Simulation summary

Within vdW-DF-cx, tetragonal spinel Cu2GeO4 is found to have a density of states within about 0.4 eV of the Fermi level of 0.589 states/eV per atom. Within PBEsol, Cs2PbSnI5Br (Pmmm) is found to have a mean distance from I to its 2 nearest neighbours of 3.078 Å. Within r²SCAN, an oxygen atom occupying a nitrogen lattice site (site 2 of 2) in tantalum niobium nitride (Ta5NbN3) (Cm) (substituted fraction x = 1/9) is found to have a substitution energy of -0.36 eV. Within HSE06@PBE, a (010) slab of ordered Ge0.5Si0.5O2 (Cc) (13.3-Å-thick slab) is found to have a theoretical smallest direct gap of 3.228 eV. A neutral iridium-on-aluminum antisite in Mg-Ir-Al compound MgIrAl2 (Fm-3m) (32 atoms/cell) was studied in PBE (remark: doubtful), where its density of states within about 0.4 eV of the Fermi level equals 0.352 states/eV per atom. Within PET-OMat-S (machine-learned potential), ordered Ta0.5Nb0.5C (P-6m2) is found to have an elastic constant C44 of 104.6 GPa. Within PBE+D3(BJ), a nanosheet of ZrAsBr (P3m1) (1 ML) (remark: doubtful) is found to have an electron affinity of 3.57 eV. Within HSE06, a (11-20) slab of layered LiNbO2 (4.3-Å-thick slab) is found to have a theoretical smallest direct gap of 0.692 eV. Within PBEsol, Sn2GeSiO8 (I-4) is found to have a theoretical band gap of 1.59 eV. Within HSE06@PBE, a nanosheet of ordered WS0.5Se1.5 (C2/m) (1 ML) is found to have a theoretical band gap of 2.17 eV. Within PBE, a sheet of In2GaSe2S is found to have a formation energy of -0.55 eV/atom. Within WC, a nitrogen atom occupying an oxygen lattice site (next to 1 Mg and 3 Zn) in ordered Mg0.5Zn0.5O (P3m1) (16.7% N doping, +2.4% biaxial strain in the (0001) plane) is found to have a net spin moment of the cell of 1 μB and a largest spin moment on one atom of 0.623 μB. titanium molybdenum nitride (TiMoN2) (P-6m2) was studied in r²SCAN, where its density of states within about 0.4 eV of the Fermi level equals 0.296 states/eV per atom. Within rev-vdW-DF2, a nanosheet of ordered GaTe0.5S0.5 (R3m) (2-layer) (remark: doubtful: the gap is so narrow that the bands may be inverted) is found to have a hole mass (harmonic mean over directions) of 0.185 m_e. ordered Mg0.5Cd0.5O (P4/mmm) was studied in rVV10, where its elastic Debye temperature equals 488.2 K. The (11-20) surface of Al2B3As5 (R3m) (3.6 Å film) was studied in PBEsol, where its electron affinity equals 4.04 eV. A (111) slab of lithium oxide (Li2O) (Fm-3m) (16.0-Å-thick slab) was studied in PBEsol, where its theoretical smallest direct gap equals 2.993 eV. Within PBEsol, a nanosheet of ScSbSe2S (remark: doubtful) is found to have an ionization potential of 5.00 eV. A nanosheet of ordered As2S1.5Se1.5 (Cm) (2-layer) was studied in HSE06@PBE (remark: doubtful), where its electron affinity equals 4.25 eV. A germanium atom occupying a carbon lattice site in Hf2TiCN2 (P3m1) (substituted fraction x = 1/4) was studied in MACE-MPA-0 (machine-learned potential), where its substitution energy equals 3.76 eV. Within HSE06+D3(BJ)-ATM, a (11-20) slab of ordered ZnS0.5Se0.5 (P3m1) (7.9-Å-thick slab) is found to have a theoretical band gap of 3.30 eV. ZrGe3O8 (P2/m) was studied in PBEsol, where its lattice constant a equals 4.530 Å, its lattice constant b equals 2.979 Å, its lattice constant c equals 9.119 Å, its density equals 5.900 g/cm³, its mean distance to the nearest neighbour equals 1.917 Å and its β of the conventional cell equals 90.32 °. Within WC, LaScTa2O8 (C222) is found to have a volume of 14.8 Å³/atom. Within PBE, YAgF4 (R-3m) is found to have an electron effective mass of 0.62 m_e. The (100) surface of HfZr5Au2Ag (Fmm2) (4.6 Å film) was studied in r²SCAN, where its density of states within about 0.2 eV of the Fermi level equals 1.360 states/eV per atom. The (110) surface of zinc-blende GaAs (F-43m) (4.1 Å film) was studied in HSE06@PBE, where its electron affinity equals 3.51 eV. Experimentally, the (110) surface of GaAs (F-43m) has an electron affinity of 4.07 eV (single crystal, (110) face, photoelectric threshold minus gap). A neutral bromine-on-arsenic antisite (3-fold site) in Sb4As3Br3 (P-1) (relative to the pure elements, supercell of 40 atoms) was studied in MACE-MPA-0 (machine-learned potential) (remark: doubtful: it includes the strain energy of another functional's geometry), where its formation energy equals -0.56 eV. A nanosheet of CrGaS2Br2 (Pmm2) (2-layer) was studied in rev-vdW-DF2, where its largest spin moment on one atom equals 2.841 μB. A nanosheet of ordered InTe0.5Se0.5 was studied in LAK (remark: doubtful: it includes the strain energy of another functional's geometry), where its formation energy equals -0.58 eV/atom. Within WC, a (10-10) slab of Zr2BC (R-3m) (4.8-Å-thick slab) is found to have a work function of 3.53 eV. Within LDA, a (10-10) slab of epsilon-TaN (P-62m) (16.3-Å-thick slab) is found to have a density of states within about 0.2 eV of the Fermi level of 0.232 states/eV per atom. An antimony atom occupying a germanium lattice site in ordered NiGe0.25Si0.75 (R3) (substituted fraction x = 1/4) was studied in PBEsol, where its density of states within about 0.4 eV of the Fermi level equals 0.413 states/eV per atom.